Simulation summary

a-InGaZnO₄ (cooling rate 270 K/ps), O atom (bonded to 1 In, 2 Ga and 1 Zn; 2.65 Å from the defect) at interstitial H (charge -1; as H on metal; nearest metals Zn at 1.7 Å, Zn at 1.7 Å, Zn at 2.4 Å, Zn at 2.5 Å and Zn at 3.0 Å) | LAK on r2SCAN geometries (remark: such values missed their lab check; a learned potential made the glass; usually not the lowest form at this charge) | electric quadrupole coupling constant C_Q of the O-17 nucleus: -2.27 MHz